Computed values

| formula | space group | case | functional | result |
|---|---|---|---|---|
| R-3m CuGaO2(01-12) deposited on P-4m2 AlInAs2(001) [zincblende (100)] | - | - | r²SCAN+rVV10 with HSE06 band edges | valence band discontinuity ΔEv (positive if higher in CuGaO2) -1.03 eV; conduction band discontinuity ΔEc (positive if higher in CuGaO2) 0.0101 eV |
| Hf9HgSn2 | P4/mmm, #123 | partner: MgO(001) | DFT (r2SCAN) | r²SCAN work of adhesion Wad with MgO(001) 1.95 J/m^2 |